DFT results

At the r²SCAN level, the (110) surface plane of samarium nickel antimonide (Sm3Ni3Sb4) (I-43d, No. 220) (no spin) shows a work function of 4.07 eV. According to r2SCAN+rVV10, the (20-3) surface plane of vanadium gallium carbide (V8GaC4) (C2/m, No. 12) has a work function of 4.21 eV. At the r²SCAN level, the (0001) surface plane of Ti-Au-Al compound TiAuAl (P6_3/mmc, No. 194) shows a work function of 3.59 eV. According to r²SCAN, the alpha-PdSn2 (104) surface has a work function of 4.40 eV.